## NaInAs (sodium indium arsenide) (C2/m, monoclinic)
LDA results
remark: doubtful: it includes the strain energy of another functional's geometry
ΔE_f: -0.33 eV atom⁻¹

## Co2Al3 (P-3m1)
OFR2 results
ΔE_f: -0.44 eV atom⁻¹

## K2InBiI6 (R3)
r2SCAN results
ΔE_f: -1.13 eV atom⁻¹

## Ba2La2O5 (barium lanthanum oxide) (P4/mmm, tetragonal)
PBEsol results
ΔE_f: -2.94 eV atom⁻¹